Simulation summary

r2SCAN gives an O atom (bonded to 3 In; 3.54 Å from the defect) at an O vacancy holding one H (charge -1; as H on metal; the missing O was bonded to 1 In, 1 Ga and 2 Zn; nearest metals Zn at 1.3 Å, Ga at 1.9 Å, Zn at 1.9 Å, In at 2.6 Å and Ga at 3.2 Å) in amorphous InGaZnO4 (cooled at 3 K/ps) (remark: not checked against measurements; a learned potential made the glass; it may ionize in a larger cell; metals trap two of the electrons, and in HSE06 such forms are almost never as stable as charge +1; without the cell's charged background, about 0.2 eV higher per unit of positive charge; with the core hole its sign may differ) an initial-state O 1s core-level binding energy shift relative to the O average in the defect-free film of -0.40 eV and an O 1s BE shift (initial state only, same atom, defective minus pristine) of 0.17 eV.
r²SCAN on HSE06 geometries gives La incorporated on the Zr sublattice paired with La incorporated on the Zr sublattice in baddeleyite (ZrO₂) (charge -1, spin 1/2, about C1 symmetry, nucleus: La with 7 O at 2.21 to 2.54 Å, part of the defect, 2.54 Å from the atom with the most spin) (remark: this charge is never the stable one) an atomic spin population (Voronoi partitioning) of 0.004 electrons.
r²SCAN+rVV10 predicts that the band of the rock of SH2 bonded to Zn (mixed with the wag of SH2 bonded to Zn; the higher in wavenumber of 2 such; one mode per cell) at the reacting site before the step S-H* + HfCl4 → S-HfCl3* + HCl on zinc-blende ZnS(110), with one H2S for each top Zn, a third of them split into SH and H (1.2 nm² cell) has a vibrational frequency in the harmonic approximation of 675 1/cm and an ω_harm (D in place of H) of 482 1/cm.
DD-PBE0 on HSE06 geometries predicts that an O vacancy paired with Ti incorporated on the Hf sublattice in HfSiO₄ (space group I4₁/amd) (charge -1, spin 1/2, about Cs symmetry, nucleus: Si with 3 O at 1.68 to 1.69 Å, 3.37 Å from the atom with the most spin) (remark: the isotropic part lacks core polarization) has a Fermi-contact hyperfine coupling a for silicon-29 of 36.6 MHz and a ²⁹Si anisotropic hyperfine parameter b (with A∥ = a + 2b) of 1.11 MHz.
HSE06 gives Mg on Hf's site next to Y on Hf's site in HfZrO4 (space group Pc) (polar orthorhombic phase, Hf and Zr in alternate (001) planes, charge 0, spin 1/2, about C1 symmetry, nucleus: O with 2 Hf at 2.09 to 2.13 Å, 1 O at 2.17 Å and 1 Zr at 2.21 Å, 2.17 Å from the atom with the most spin) (remark: a lower, rearranged state exists) a smallest-magnitude principal value of the ¹⁷O hyperfine tensor of -1.82 MHz, a ¹⁷O A-tensor eigenvalue of intermediate magnitude of -2.28 MHz, a ¹⁷O principal hyperfine coupling constant (largest in magnitude) of -179 MHz and a core-polarisation term of the isotropic ¹⁷O HFCC of 50.4 MHz.
r²SCAN+rVV10 gives the band of the up-and-down vibration of H bonded to three Mo (mixed with the in-plane vibration of H bonded to three Mo; one mode per cell) at the reacting site after the step NH3 → NH2* + H* (NH3 dissociates at a bond to H) on clean Mo(110) (slab model with a cell area of 1.1 nm²) (remark: not checked against measurements; the product may have lower forms) an IR intensity per cell from the dynamic dipole normal to the surface of 0.5 km/mol.
HSE06-D3(BJ) on r²SCAN+rVV10 geometries predicts that a single Se atom on free-standing graphene with a divacancy whose 4 edge carbons are substituted by N (remark: barely checked against measurements) has an E_ads at the preferred site (vs. isolated atom, > 0 if bound) of 1.19 eV.
harmonic transition-state theory on r²SCAN+rVV10//rev-vdW-DF2 predicts that MoBr₄(ads) → MoBr₃(ads) + Br(ads) on Mo₃Si(110) (Si termination, Si precoverage 8.9 nm⁻²) (periodic surface cell of 1.35 square nanometres) (remark: the same calculation in rev-vdW-DF2 missed its lab check on clean surfaces' barriers; the saddle has no imaginary mode on a rigid slab; may be too fast, as any rise to the separated fragments isn't counted) has a log10 of the reactive sticking coefficient at 300 °C of 0.0.
LAK on r²SCAN geometries predicts that AlN (P63mc) with Ga on 2.78% of the Al sites (1.3×10²¹ cm⁻³) (periodic array of neutral dopants, at the undoped r2SCAN lattice, no spin-orbit coupling) (remark: not checked against measurements) has a zone-folding-corrected conduction-band group velocity relative to the undoped band's, at the Fermi level that one electron per dopant would give of 0.99, an unfolded CB spectral weight at EF assuming 1 e⁻ per dopant of 96 %, a Ga-derived fraction of the conduction band (CB) at the nominal Fermi level for one electron per impurity of 6.1 % and a projection of the pristine host conduction band onto the atom the dopant replaces, at the Fermi energy assuming one electron per dopant of 1.9 %.
ωB97M-V/SMD//B3LYP-D4 predicts that attack by two HF(aq) on the SiN_x model cluster Si(NH₂)F₂-N(SiH₃)₂ with rupture of the Si–N bond (3 more waters included explicitly, 1 mol dm⁻³ etchant with its components already associated, proceeds associatively) (remark: this method missed its lab check) has an electronic energy change on forming the reactant complex from the isolated reactants of -20.8 kJ/mol, a first-intermediate (adduct) electronic energy relative to the free reactants of -102.9 kJ/mol, an electronic energy of the second transition state relative to the separated reactants, Si-F forms and H transfer of -97.2 kJ/mol, an electronic energy ΔE of intermediate 2 (adduct) referenced to the free reactants of -143.7 kJ/mol, a relative electronic energy of TS3 (transfer of 2 H, separated reactants = 0) of -127.3 kJ/mol and an IM3 adduct electronic energy (vs. free reactants) of -182.7 kJ/mol.
r²SCAN ΔSCF on r²SCAN+rVV10 geometries predicts that an F atom (in F4Mo; bonded to Mo; F-Mo 1.83 Å; one of 2 alike) of reacted MoF6 (split into F3Mo (on N) and 3 × F (on Si)) on bare (0001) β-Si₃N₄ (adsorption density 0.67 nm⁻²) (remark: its lab check passed, but had no case like this; the surface is metastable, as it has a lower form; other products may be lower; less sure, as electrons probably drifted into a level that the hole pulls down) has a BE(F 1s) relative to E_vac of the surface prior to adsorption (single-line experimental calibration) of 691.22 eV.
r2SCAN gives an In atom (bonded to 5 O at 2.08 to 2.24 Å) in a-InZnO (In:Zn = 1:5) (melt-quench model no. 5, without defects) (remark: such values missed their lab check, which had only other elements; a learned potential made the glass) a ¹¹⁵In NQCC (C_Q) of -180 MHz and an electric field gradient asymmetry parameter of 0.53.